Calculated properties

r2SCAN run on (10-11) CuSb surface (P63/mmc, No. 194) finished: γ_surf = 0.61 J/m²
r2SCAN run on La15TcO16Se4S8 (Pm), (10-1) surface (remark: may be polar) finished: γ_surf = 0.74 J/m²
r2SCAN run on (0001) Hf2W3Al surface (P63/mmc, No. 194) finished: WF = 3.91 eV
the study of a defect (r2SCAN, against HSE06's band edges, with one trapped carrier's self-interaction removed) run on Ba2GaNbO6 (Fm-3m, No. 225), K replacing Ba finished: formation energy of the defect with the Fermi level at mid-gap, under growth conditions that favour it = 0.02 eV